DFT results

The (010) surface of TlHgCl3 [Pnma] (6.4 Å film) was studied in HISS (remark: doubtful: it includes the strain energy of another functional's geometry), where its surface energy equals 0.07 J m-2.

SnC7 [P-43m] was studied in vdW-DF-cx, where its empirical-model Hv equals 28.98 GPa, its aggregate compressional wave velocity V_P equals 10.07 km/s, its aggregate shear-wave velocity V_S equals 6.080 km/s and its Debye temperature (elastic) equals 996.1 K.

Within HSE12, the (100) AlB2P2As surface [I-4m2, No. 119] (8.6 Å thick) is found to have an electron affinity (EA) of 4.90 eV.

A neutral nitrogen interstitial (N_i) in ZrNb2MoN4 [P3m1, No. 156] (32-site supercell, all Δμ = 0 relative to the elemental phases) was studied in DFT-HSE06 (remark: doubtful: it includes the strain energy of another functional's geometry), where its formation enthalpy equals 3.17 eV.